transition-state theory on optB88-vdW//r²SCAN+rVV10 gives the reaction OH* + Si(nBu)(OH)3 → C4H11O3Si* + H2O (Si(nBu)(OH)3 = butyltrihydroxysilane) on a-HfO$_{2}$ with a surface OH coverage of 6.7 per nm² (supercell area 1.19 nm², p$_{gas}$ = 10 Pa) (remark: r2SCAN+rVV10 missed its lab check on sticking probabilities; a lower path may exist; one patch of a glass that a learned potential made; with estimated vibrations) a log10 of the net turnover frequency in s⁻¹ at 150 °C, neglecting competing reactions of 4.3, a log10 of the net turnover frequency in s⁻¹ at 250 °C, neglecting competing reactions of 4.3, a log10 of the net turnover frequency in s⁻¹ at 350 °C, neglecting competing reactions of 4.3 and a log10 of the net turnover frequency in s⁻¹ at 450 °C, neglecting competing reactions of 4.2.

transition-state theory on r²SCAN+rVV10 predicts that the reaction Ru(tmm)(CO)3 → Ru(tmm)(CO)2* + CO* (Ru(tmm)(CO)3 = tricarbonyl(trimethylenemethane)ruthenium) at a full inhibitor layer of aniline (bound by aniline → C6H6N* + ½ H2; 4.5 per nm²) on pristine TiN(100) (supercell area 1.78 nm², p$_{gas}$ = 10 Pa) (remark: not checked against measurements; from a constrained structure, not a true saddle; its electronic state is in doubt; the final products' energy is unknown; the inhibitors move aside, over an unknown barrier; with estimated vibrations) has a log10 of the net turnover frequency in s⁻¹ at 150 °C, neglecting competing reactions of -52.2, a log10 of the net turnover frequency in s⁻¹ at 250 °C, neglecting competing reactions of -42.7 and a log10 of the net turnover frequency in s⁻¹ at 350 °C, neglecting competing reactions of -36.2.

transition-state theory on rev-vdW-DF2//r²SCAN+rVV10 gives the reaction O-H* + HfCl4 → O-HfCl3* + HCl at a full inhibitor layer of bis(dimethylamino)dimethylsilane (bound by SiMe2(NMe2)2 + H* → SiC4H12N* + C2H7N; 2.1 per nm²), less one molecule per cell, on a-SiO$_{2}$ with a surface OH coverage of 4.1 per nm² (supercell area 1.45 nm², p$_{gas}$ = 10 Pa) (remark: not checked against measurements; an unconfirmed saddle; one patch of a glass that a learned potential made; the reference layer relaxed to a lower form; the slab has a lower form; with estimated vibrations) a log10 of the net turnover frequency in s⁻¹ at 150 °C, neglecting competing reactions of 1.9, a log10 of the net turnover frequency in s⁻¹ at 250 °C, neglecting competing reactions of 1.3 and a log10 of the net turnover frequency in s⁻¹ at 350 °C, neglecting competing reactions of 1.0.

transition-state theory on optB88-vdW//r²SCAN+rVV10 predicts that the reaction SiH3Me → SiH2Me* + H* (SiH3Me = methylsilane) on 2×1 reconstruction of the Si$_{0.5}$Ge$_{0.5}$ (100) surface terminated with one chlorine per dimerized atom (supercell area 1.22 nm², p$_{gas}$ = 10 Pa) (remark: r2SCAN+rVV10 missed its lab check on sticking probabilities; one random arrangement of the alloy; the product can fall back, so it assumes a further step that takes 1 s; with estimated vibrations) has a log10 of the net turnover frequency in s⁻¹ at 150 °C, neglecting competing reactions of -17.4, a log10 of the net turnover frequency in s⁻¹ at 250 °C, neglecting competing reactions of -16.2, a log10 of the net turnover frequency in s⁻¹ at 350 °C, neglecting competing reactions of -15.6 and a log10 of the net turnover frequency in s⁻¹ at 450 °C, neglecting competing reactions of -15.2.